We ran optB88-vdW on TaTi<sub>3</sub>Si<sub>3</sub>Ge (#6) (shear strain of +1.2% between the [100] and [010] directions) and found that its electronic DOS in a window of about ±0.2 eV centered on the Fermi energy is 0.614 states/eV per atom, its ΔE vs. the undeformed cell is 0.715 meV atom⁻¹ and its σ<sub>shear</sub> is 0.504 GPa. We ran TPSS on Pb<sub>2</sub>ZrNbO<sub>6</sub> (#160) and found that its electronic DOS in a window of about ±0.2 eV centered on the Fermi energy is 0.372 states/eV per atom. We ran LDA on NbTiO4 (Cmmm) and found that its electronic DOS in a window of about ±0.2 eV centered on the Fermi energy is 0.590 states/eV per atom. We ran LDA on Bi<sub>3</sub>Se<sub>4</sub> (#166) (uniaxial strain ∥ [1-100]: +1.6%, transverse dimensions constant) and found that its electronic DOS in a window of about ±0.2 eV centered on the Fermi energy is 0.392 states/eV per atom and its uniaxial normal stress (compression negative) is 1.123 GPa. When Ta<sub>5</sub>NbN<sub>3</sub> (#8) is calculated with PBE, the electronic DOS in a window of about ±0.2 eV centered on the Fermi energy is 0.355 states/eV per atom. When Co3NiFe4 (Im-3m) is calculated with BLYP, the electronic DOS in a window of about ±0.2 eV centered on the Fermi energy is 1.119 states/eV per atom, the spin polarization ratio near the Fermi energy is -73.62 % and the highest spin moment of any atom is 2.684 μ_B. We ran PBEsol on TaOSe (#65) and found that its electronic DOS in a window of about ±0.2 eV centered on the Fermi energy is 0.512 states/eV per atom. When HfSeTe (#156) is calculated with optB88-vdW, the electronic DOS in a window of about ±0.2 eV centered on the Fermi energy is 0.197 states/eV per atom. We ran r2SCAN on RuCo (#166) (remark: not the ground state) and found that its electronic DOS in a window of about ±0.2 eV centered on the Fermi energy is 0.994 states/eV per atom, its mean Fermi speed is 4.351 10⁵ m/s, its spin polarization ratio near the Fermi energy is 7.66 % and its highest spin moment of any atom is 2.007 μ_B. We ran r2SCAN on Cr<sub>3</sub>TaCN<sub>3</sub> (#156) and found that its electronic DOS in a window of about ±0.2 eV centered on the Fermi energy is 0.396 states/eV per atom. When Ag3Zn (Pm-3m) (on the lattice of Hg3Zn) is calculated with PBEsol, the electronic DOS in a window of about ±0.2 eV centered on the Fermi energy is 0.346 states/eV per atom. When Sr2TiRuO6 (I4/m) (-1.2% biaxial strain in the (100) plane) is calculated with PBE (remark: doubtful), the electronic DOS in a window of about ±0.2 eV centered on the Fermi energy is 0.249 states/eV per atom. We ran PBEsol on Ti<sub>2</sub>Nb<sub>3</sub>CN<sub>4</sub> (#71) (under biaxial strain of +2.4% in the (010) plane) and found that its electronic DOS in a window of about ±0.2 eV centered on the Fermi energy is 0.424 states/eV per atom and its average in-plane stress (tensile positive) is 14.10 GPa. We ran PBEsol on Al<sub>2</sub>AsSb (#25) and found that its electronic DOS in a window of about ±0.2 eV centered on the Fermi energy is 0.327 states/eV per atom and its mean Fermi speed is 10.41 10⁵ m/s. We ran PBE on Mo<sub>6</sub>GaAs (#200) and found that its electronic DOS in a window of about ±0.2 eV centered on the Fermi energy is 0.467 states/eV per atom. We ran TPSS on Hg<sub>2</sub>P<sub>3</sub> (#12) and found that its electronic DOS in a window of about ±0.2 eV centered on the Fermi energy is 0.159 states/eV per atom. We ran PBE on B2 VRu (#221) (under biaxial strain of -1% in the (001) plane) and found that its electronic DOS in a window of about ±0.2 eV centered on the Fermi energy is 1.640 states/eV per atom, its mean Fermi speed is 2.951 10⁵ m/s, its ΔE vs. the undeformed cell is 2.193 meV atom⁻¹ and its average in-plane stress (tensile positive) is -2.235 GPa. When rocksalt ZnTe is calculated with r2SCAN, the electronic DOS in a window of about ±0.2 eV centered on the Fermi energy is 0.431 states/eV per atom and the mean Fermi speed is 6.223 10⁵ m/s. We ran WC on δ-TiH<sub>2</sub> (#225) (-1.2% uniaxial strain parallel to [111]) and found that its electronic DOS in a window of about ±0.2 eV centered on the Fermi energy is 0.557 states/eV per atom and its mean Fermi speed is 1.954 10⁵ m/s. When MoAl<sub>2</sub> (#65) is calculated with LAK, the electronic DOS in a window of about ±0.2 eV centered on the Fermi energy is 0.684 states/eV per atom. When SrY<sub>2</sub>Si<sub>2</sub> (#99) (same cell size and shape as SrSc<sub>2</sub>Si<sub>2</sub>) is calculated with PBE (remark: doubtful), the electronic DOS in a window of about ±0.2 eV centered on the Fermi energy is 0.364 states/eV per atom. When IrAg2CuAl2 (P-4m2) is calculated with MS2 (remark: doubtful), the electronic DOS in a window of about ±0.2 eV centered on the Fermi energy is 0.344 states/eV per atom. When dhcp Co (#194) is calculated with PBEsol, the electronic DOS in a window of about ±0.2 eV centered on the Fermi energy is 0.886 states/eV per atom, the mean Fermi speed is 3.320 10⁵ m/s, the spin polarization ratio near the Fermi energy is -62.93 % and the highest spin moment of any atom is 1.683 μ_B. As measured, Co (phase not stated) has an ordered moment of 1.71 μB (for Co, net of 3d and 4s parts, neutron diffraction). We ran AM05 on WC-type MoN (#187) (+1% uniaxial strain parallel to [1-100]) and found that its electronic DOS in a window of about ±0.2 eV centered on the Fermi energy is 0.536 states/eV per atom and its mean Fermi speed is 6.333 10⁵ m/s.